Calculated properties

- rock-salt BaS (space group Fm-3m), (110) surface, 6.8 Å film: HSE06 electron affinity 2.0 eV; vs measured: BaS (cubic, Fm-3m): electron affinity = 0.84 eV (800 K)
- Mg2Ge3O8, (100) film, about 10 Å thick (on the ordered crystal's own axes), with Zn for the outermost Mg: LAK calculated band gap 3.9 eV
- NbP3Ta2(10-10) surface (space group P-62m), thickness t = 14.8 Å: PET-OMat-S (machine-learned potential) surface energy 2.4 J/m2
- ordered GaSe0.5S0.5 (space group P3m1), neutral S on the Se site (site 1 of 2), 32-atom supercell, referenced to the pure elements: PBE+D4 (remark: doubtful: it includes the strain energy of another functional's geometry) formation energy -0.4 eV
- Hf2TiSnS8 (space group Cm), sheet, 2 layers: PBE+D3(BJ) (remark: doubtful) ionization energy 6.3 eV
- HfO4W(101) surface (space group P4/mmm), thickness t = 11.4 Å: PBEsol density of states within about 0.2 eV of the Fermi level 0.586 states/eV per atom
- Al2B3N4P (space group Cm), neutral missing N atom (next to 2 B), supercell of 30 atoms: PBEsol (remark: doubtful) net spin moment of the cell 0.373 μB, largest spin moment on one atom 0.030 μB
- WMoSe4 (space group P-3m1), Nb substituting for W, 16.7% Nb: vdW-DF-cx (remark: doubtful) net spin moment of the cell 0.106 μB, largest spin moment on one atom 0.022 μB